Simulation summary

Crystal; Symmetry; System; Theory; Remark; Result
KZrSe2 (10-14) surface; R-3m, #166; -; r²SCAN; -; surface energy σ 0.32 J/m²
solid solution of 20 mol% CdTe in ZnTe, Li-doped at a level of 10^17 cm⁻³, after growth at 750 °C with anion share 0.65; -; -; VASP (PBEsol with hybrid band edges); in holes, at the solubility limit; log10 of the doping limit in cm⁻³ 17.49
CdTe–ZnTe alloy (50% ZnTe) doped with P to 10^20 cm⁻³, grown at 1000 °C, anion share 0 and a hydrogen partial pressure of 10^0 bar, with a post-growth anneal at 400 °C; -; -; VASP (PBEsol with hybrid band edges); -; "common logarithm of the number of holes per cubic centimeter 19.25; acceptor ionisation energy 0.0472 eV; log10 of the compensating charge concentration in cm⁻³ 19.89; supersaturation expressed as a chemical potential difference 0.209 eV"
CsCl-type LaIn (100) surface; -; -; r²SCAN; -; surface energy σ 1.11 J/m²
C15 Laves phase CeRh2 (110) surface; -; -; GGA-PBE; -; vacuum work function 3.27 eV
Ge: germanium with 4 O and 1 Sn added, and 1 Ge removed, structure 1abbd4; -; -; our DFT code (PBEsol); -; energy relative to the starting structure -0.64 eV
1.15 µm of AlInAs2, doped to 1e15 cm⁻³; -; -; VASP (PBE); -; "reverse breakdown voltage 39.7 V; log10(J_tunnel) at V_BR 1.54 A/cm²; ionization threshold energy for electrons 2.67 eV; electron drift velocity at breakdown 0.541 10⁷ cm/s"
Na2PdH6; Fm-3m, #225; hydrogen interstitial (H_i); r2SCAN+rVV10, against HSE06's band edges; -; "donor level of interstitial hydrogen below the conduction-band minimum 1.19 eV; E_A − E_V 3.25 eV; trap depth of the deepest defect level, relative to the nearest band edge 1.19 eV"
La2ThTe3; Immm, #71; -; r2SCAN+rVV10; -; mean atomic volume 32.7 Å^3/atom
copper aluminum disulfide; Pmc2_1, #26; -; r2SCAN+rVV10; -; total magnetic moment per atom 0.00 μ_B/atom
20-micron 4H-BP layer with 7E15/cm³ doping; -; -; GGA-PBEsol; -; energy relative to the phase-separated binaries 2.0 meV atom⁻¹
ZnTe with 10^16.8 lithium dopant atoms per cubic centimetre, synthesized at 600 °C with the anion share set to 0.98; -; -; our DFT code (r2SCAN); an upper limit; log10 of the compensating charge concentration in cm⁻³ 12